Simulation summary

According to HSE06 hybrid DFT, a Ni substitutional on Hf in baddeleyite-type HfO2 (charge +2, spin 1, about C1 symmetry, nucleus: Hf with 7 O at 2.02 to 2.33 Å, 2.33 Å from the atom with the most spin) (remark: hardly checked against measurements for such a metal; a lower, rearranged state exists; the isotropic part lacks core polarization) has a ¹⁷⁷Hf principal hyperfine coupling constant (smallest in magnitude) of -12.9 MHz, a principal component of A(¹⁷⁷Hf) with the second-largest magnitude of -13.9 MHz and a hafnium-177 hyperfine interaction tensor eigenvalue farthest from zero of -14.8 MHz.